First-principles data

Crystal & Symmetry & Functional & Result \\
\hline
LaV$_3$O$_9$ & C222$_1$ & DFT-r2SCAN & shear modulus 19.4 GPa; Young's modulus 49.9 GPa; Poisson ratio 0.29; density 3.44 g/cm³; hydrostatic bulk modulus 36.6 GPa; universal anisotropy index 2.1 \\
Tl$_2$PuGeSe$_4$ & P2/m & r²SCAN+rVV10 shifted to the HSE06 gap & theoretical onset above band gap 0.16 eV; onset of direct absorption at 10 per μm 0.90 eV; direct absorption at 589 nm 15 per μm; efficiency of an ideal solar cell 0.5 μm thick by direct absorption 4.7 % \\
LaCuAu$_{11}$ & C2/m & DFT-r2SCAN & mean Bader basin volume (La) 21.0 Å³; mean Bader basin volume (Cu) 11.3 Å³; mean Bader basin volume (Au) 19.3 Å³ \\
TaVRh & P4mm & DFT-r2SCAN & formation energy -0.4 eV/atom \\
TiMoF6 & C2/m & r²SCAN+U & mean electron effective mass 7.40 m_e \\
C$_{11}$H$_{12}$CoN$_2$O$_4$ & P$\bar{1}$ & r²SCAN+rVV10 & field gradient Vzz (Co) -5.63 ×10²¹ V/m²; field gradient's asymmetry (Co) 0.98; quadrupole coupling size (Co) 57.1 MHz; highest NQR line (Co) 11.0 MHz \\
Mg3HfIn4 & I4/mmm & DFT-r2SCAN & states at the Fermi level per eV per atom of its element (Hf 5d) 0.93; states at the Fermi level per eV per atom of its element (In 5s) 0.078; states at the Fermi level per eV per atom of its element (In 5p) 0.35 \\
Rb$_2$InTiI$_6$ & P$\bar{1}$ & r²SCAN+U+rVV10 & field gradient Vzz (Rb) -1.32 ×10²¹ V/m²; field gradient's asymmetry (Rb) 0.71; quadrupole coupling size (Rb) 4.27 MHz; highest NQR line (Rb) 2.31 MHz; field gradient Vzz (In) -1.35 ×10²¹ V/m²; field gradient's asymmetry (In) 0.90 \\
TlPaVO5 & C2/c & DFT-HSE06 & sizes of the largest moments within atomic spheres (V) 0.71 μB \\
CaScPd$_2$Ga$_2$ & P$\bar{3}$m1 & DFT-r2SCAN & wavelength (dip in reflectance) 510 nm; reflectance (dip in reflectance) 44 % \\
Y$_2$Ni$_2$Ga & Cmmm & DFT-r2SCAN & interband ε2 (3 eV) 11; interband ε2 (5 eV) 6.6 \\
Ag$_2$CrV$_2$S$_6$ & C2/m & DFT-r2SCAN & mean electron effective mass 2.60 m_e \\
C15H14N2 & Fdd2 & DFT-HSE06 & theoretical least direct gap 3.00 eV; theoretical band gap with spin-orbit coupling 2.94 eV \\
FeC$_6$N$_6$H$_4$ & P2$_1$/c & r²SCAN+rVV10 shifted to the HSE06 gap & onset of direct absorption at 1 per μm 6.25 eV; theoretical onset above band gap 0.09 eV; onset of direct absorption at 10 per μm 6.35 eV; direct absorption at 589 nm 0.00 per μm; efficiency of an ideal solar cell 0.5 μm thick by direct absorption 0.0 % \\
CrSiF$_6$ & P$\bar{1}$ & r²SCAN+U & elastic constant (C24) -12.1 GPa; elastic constant (C25) 13.5 GPa; elastic constant (C26) -0.9 GPa; elastic constant (C34) 17.3 GPa; elastic constant (C35) -7.5 GPa; elastic constant (C36) -2.5 GPa \\
La2YNi2B2N3 & I4/mmm & DFT-r2SCAN & electrons per atom (filled shells, La 5d) 1.7; band centre from the Fermi level (filled shells, La 5d) -3.40 eV; electrons per atom (filled shells, La 4f) 0.2; band centre from the Fermi level (filled shells, La 4f) -2.78 eV; electrons per atom (filled shells, Y 4d) 1.4; band centre from the Fermi level (filled shells, Y 4d) -3.00 eV \\
HgGa$_2$Br$_8$ & C2/m & r²SCAN+rVV10 & formation energy -0.8 eV/atom \\
Ag3TiS4 & P-43m & r²SCAN+rVV10 & theoretical band gap 0.0 eV \\
Ti2Zn2Al7 & C2/m & DFT-r2SCAN & absorption of a small sphere in water (400 to 700 nm) 12 μm²/μm³; absorption of a small sphere in water (700 to 1350 nm) 4.0 μm²/μm³ \\
Na$_4$ZnFeO$_6$ & C2 & r²SCAN+U & formation energy -1.5 eV/atom \\
Y$_2$Ru$_4$IrB$_4$ & Fmmm & DFT-r2SCAN & mean Bader basin volume (Y) 14.5 Å³; mean Bader basin volume (Ru) 16.6 Å³; mean Bader basin volume (Ir) 19.8 Å³; mean Bader basin volume (B) 8.8 Å³ \\
Cs$_2$GeO$_3$ & P2$_1$/c & DFT-r2SCAN & formation energy -1.9 eV/atom \\
Ga2AlCrO6 & R3 & r²SCAN+U & electron mass (in the ab plane) 3.5 m_e; electron mass (along c) 3.4 m_e \\
Sc$_4$IrAu$_3$ & P4/mmm & DFT-r2SCAN & states at the Fermi level 0.64 per eV per atom \\